Formula; Symmetry; System; Method; Remark; Result; expt.
monoclinic CoAl (cobalt aluminide); C2/m, no. 12; (001) facet, 15.5-Å-thick slab; DFT-r2SCAN; -; net magnetization 0.5 μ_B/atom; -
orthorhombic Cl2 P2 Ti1 Zr1; Pmm2, no. 25; -; PBE+D3(BJ); -; volume 21 Å3/atom; -
trigonal Al2 N1 P1 (11-20); P3m1, no. 156; 5.2-Å-thick slab; DFT-r2SCAN; -; electron affinity (EA) 3.8 eV; -
orthorhombic Hf2TiSnO8 (hafnium titanium tin oxide); Immm, no. 71; Vac_{O}[0] (next to 2 Hf and 1 Sn), simulation box of 24 atoms; DFT-PBEsol; -; "computed maximum bandgap in the neighbourhood of the Fermi energy 0.970 eV; computed energy gap between occupied and unoccupied states 0.970 eV"; -
PbSnO2; P4mm; -; DFT (LDA); doubtful: it includes the strain energy of another functional's geometry; formation enthalpy -1.4 eV/atom; -
BaSi2; P6/mmm; Sr substituting for Ba, 1 in 12; DFT-PBEsol; -; substitution energy E_sub 0.1 eV; -
zinc-blende ZnSe; -; -; PBE0@PBE; -; "computed maximum bandgap in the neighbourhood of the Fermi energy 3.110 eV; computed energy gap between occupied and unoccupied states 3.110 eV"; band gap 2.67 eV (zincblende)
orthorhombic ordered PtGe0.5Si0.5 (010); Pmc2_1, no. 26; 18.0-Å-thick slab; DFT-PBEsol; -; surface energy 1.9 J/m2; -